| Crystal | Symmetry | Case | Method | Remark | Result |
|---|---|---|---|---|---|
| tetragonal MnAgIn₂Se₄ | I-42m | - | v2-sregTM | - | magnetic moment 0.5 μ_B/atom |
| monoclinic Ta₃WSeTe₇ | Cm | - | LDA | - | theoretical band gap E_g 0.0 eV |
| hexagonal Bi₂Si₃O₉ | P6₃/m | substitutional vanadium impurity at the Bi site, 1 in 4 | PBEsol | - | total spin moment per cell 1.999 Bohr magnetons; largest single-site spin moment (m_max) 1.810 Bohr magnetons |
| TiRhCoSn | F-43m | - | PET-OMat-S (machine-learned potential) | not the ground state | V/N 15 Å³/atom |
| orthorhombic NbRhNi | Amm2 | (010) face, 7.2 Å film | r2SCAN | - | average nearest-neighbor distance 2.498 Å; film thickness measured between the outermost atomic centers 5.347 Å; shortest nearest-neighbor distance 2.464 Å |
| monoclinic Sr₂SiF₈ | C2/m | (001) face, 4.4 Å film | sX-LDA | - | theoretical band gap E_g 8.6 eV |
| monoclinic CuSe₂Cl | P2₁/c | sheet, 2 layers | rVV10 | - | cleavage energy 0.4 J/m^2 |
| monoclinic Co₂PtNi₈ | C2/m | (100) face, 6.1 Å film | r2SCAN | - | E_vac − E_F 4.6 eV |
| cubic Y₂CoZn | Fm-3m | - | MACE-MPA-0 (machine-learned potential) | - | G_H 32.56 GPa; isotropic Young's modulus in the Voigt–Reuss–Hill (VRH) scheme 85.21 GPa; second-order elastic constant C11 118.3 GPa; second-order elastic constant C12 52.12 GPa; second-order elastic constant C44 32.22 GPa; Poisson's ratio (Voigt–Reuss–Hill average) 0.308 |
| monoclinic ordered Mg₀.₅Cd₀.₂₅Zn₀.₂₅S | Cm | - | PET-OMAD-S (machine-learned potential) | - | V/N 22 Å³/atom |
| L12 Ni₃Ge | - | substitutional Mo impurity at the Ge site (Mo_Ge), 1 in 8 | PBEsol | - | density of states within about 0.4 eV of the Fermi energy 0.626 states/eV per atom |
| anti-CdCl2-type Y₂C | - | - | r2SCAN | - | density of states within about 0.2 eV of the Fermi energy 0.760 states/eV per atom; average Fermi velocity 2.259 10⁵ m/s |
| orthorhombic K₂VCl₃F | Immm | (010) face, 4.9 Å film | r2SCAN | not the ground state | largest single-site spin moment (m_max) 2.385 Bohr magnetons |
| monoclinic Hf₄NbCN₄ | Cm | neutral Nb-on-Hf antisite (Nb_Hf) (site 4 of 4), 30-atom cell | PBEsol | - | density of states within about 0.4 eV of the Fermi energy 0.311 states/eV per atom |
| monoclinic ordered AgCd₀.₅Hg₁.₅AlS₄ | C2 | - | r2SCAN | - | formation energy from the elements -0.6 eV/atom |
| cubic BaNiSn | P2₁3 | - | PET-OMat-S (machine-learned potential) | - | V/N 29 Å³/atom |
| tetragonal ordered Sr₀.₅Ca₀.₅ZnCl₄ | I-4 | - | PBEsol+U | doubtful: it includes the strain energy of another functional's geometry | energy relative to the composition-weighted average of SrZnCl₄ and CaZnCl₄ in their I41/a forms 2.759 meV/atom |
| Mg2La3Ga9 | C2/m | - | HSE06 | - | density of states within about 0.4 eV of the Fermi energy 0.298 states/eV per atom |
| cubic Mg₂RuH₆ | Fm-3m | (111) face, 3.8 Å film | HSE12 | - | ionization potential 6.5 eV |
| TiCo₂Al₂ | - | (100) film, about 11 Å thick, with Cu for the outermost Al | PBEsol | - | E_vac − E_F 4.2 eV |
| L12 Fe₃Ga | - | substitutional Au impurity at the Fe site (Au_Fe), 1 in 24 | PBEsol | - | density of states within about 0.4 eV of the Fermi energy 0.655 states/eV per atom; spin polarisation in the vicinity of the Fermi level -27.53 %; total spin moment per cell 52.65 Bohr magnetons; largest single-site spin moment (m_max) 2.400 Bohr magnetons |
| orthorhombic In₃Se₂ | Fdd2 | - | LDA | - | theoretical band gap E_g 0.0 eV |
| CeIrGe3 | I4mm | (100) surface, 4.4 Å film | PET-OMat-S (machine-learned potential) | - | surface energy γ 0.8 J/m^2 |
| MgNa2SiSe4 | Fmm2 | - | PBEsol | - | V/N 27 Å³/atom |
| Cs3RbNa2As2 | P3m1 | (11-20) surface, 13.5 Å film | r2SCAN | - | average nearest-neighbor distance 3.256 Å; film thickness measured between the outermost atomic centers 12.21 Å; shortest nearest-neighbor distance 2.851 Å |
| tetragonal La₂Ag₃InAl₄ | P-4m2 | substitutional Zn impurity at the Ag site (Zn_Ag) (5-fold site), 1 in 12 | r2SCAN | - | substitution energy -0.3 eV |
| Au3Ag6In2 | C2/m | (001) surface, 10.1 Å film | HSE06 | doubtful: it includes the strain energy of another functional's geometry | surface energy γ 0.9 J/m^2 |
| trigonal ZrMoSeTe₃ | P3m1 | neutral Mo-on-Zr antisite (Mo_Zr), 24-atom cell, from the pure elements | r2SCAN+rVV10 | - | formation enthalpy 2.6 eV |
| orthorhombic ordered AlP₀.₅As₀.₅ | Pca2₁ | (100) face, 13.6 Å film | sX-LDA | - | ionization potential 5.9 eV |
| BeGeSb2 | I-42d | - | HSE06 | - | theoretical largest gap near E_F 0.519 eV; theoretical occupied-unoccupied gap 0.519 eV |
| CsHgBiF6 | P312 | (11-20) surface, 12.5 Å film | PET-MAD-S 1.6 (machine-learned potential) | - | surface energy γ 0.2 J/m^2 |
| RuCu8 | I4/mmm | - | r2SCAN | - | compression modulus 176 GPa |